According to r2SCAN, CaMn<sub>3</sub>N<sub>3</sub> in P2<sub>1</sub>/m has a resistivity times mean free path along worst axis of 217 ×10⁻¹⁶ Ω m².
At the r2SCAN level, La<sub>3</sub>CoSn<sub>7</sub> in Amm2 shows a states at Fermi level with spin-orbit coupling of 0.40 per eV per atom.
According to r2SCAN+U, Sr<sub>3</sub>Co<sub>2</sub>TaO<sub>9</sub> in C2 has a mean Bader charge (Sr) of 1.64 e, a mean Bader charge (Co) of 1.75 e, a mean Bader charge (Ta) of 2.95 e and a mean Bader charge (O) of -1.26 e.
According to r2SCAN, Ca3Ag5Ga6 in Immm has a plasma frequency of 4.36 eV, a rms Fermi velocity of 6.40 ×10⁵ m/s, a resistivity times mean free path of 18.2 ×10⁻¹⁶ Ω m², a lowest plasma frequency of 3.32 eV, a highest plasma frequency of 5.31 eV and a resistivity times mean free path along best axis of 13.0 ×10⁻¹⁶ Ω m².
According to r2SCAN, InF2 in C2/c has an electron density of states mass of 0.54 m_e, an effective density of conduction states at 300 K of 9.9e+18 per cm³, a distance to the next conduction band of 2.23 eV, a hole mass of 1.2 m_e, a hole density of states mass of 1.8 m_e and an effective density of valence states at 300 K of 5.8e+19 per cm³.
At the r2SCAN+rVV10 level, CsLaTiS<sub>4</sub> in P2<sub>1</sub>/m shows an electrons per atom (filled shells, Cs 5p) of 6.0, a band centre from the valence band top (filled shells, Cs 5p) of -7.18 eV, an electrons per atom (filled shells, La 5d) of 1.7, an electrons per atom (filled shells, La 4f) of 0.2, a band centre from the valence band top (filled shells, La 4f) of -1.13 eV and an electrons per atom (filled shells, Ti 3d) of 2.7.
At the r2SCAN level, LiBa<sub>2</sub>TcN<sub>4</sub> in P2<sub>1</sub>/m shows an electron mass (along c) of 0.51 m_e, an electron mass (along b) of 0.69 m_e and an electron mass (normal to the bc plane) of 2.5 m_e.
According to r2SCAN, NbPd<sub>4</sub>Cu<sub>2</sub> in P1 has a states at the Fermi level per eV per atom of its element (Nb 4d) of 1.40, a states at the Fermi level per eV per atom of its element (Pd 4d) of 0.26 and a states at the Fermi level per eV per atom of its element (Cu 3d) of 0.12.
According to r2SCAN, Rh<sub>2</sub>VIn in P4/mmm (remark: With all its spins parallel, the crystal lies 12 meV per spin above this order in r2SCAN, which is far more than in the model. So its spins don't follow the model, and none of these values can be relied on) has a mean spins with what they induce (V) of 1 μB.
According to r2SCAN, CaCrZr<sub>2</sub>N<sub>4</sub> in Cmcm has a mean Bader charge (Ca) of 1.49 e, a mean Bader charge (Cr) of 1.36 e, a mean Bader charge (Zr) of 2.12 e and a mean Bader charge (N) of -1.77 e.
At the r2SCAN+U level, Ni<sub>2</sub>Co<sub>3</sub>Te<sub>3</sub>O<sub>16</sub> in Cm shows a mean electron mass of 1.60 electron masses.
According to r2SCAN, Zr<sub>3</sub>Co<sub>8</sub>Zn in R3m has a site moments (Zn) of -0.03 μB.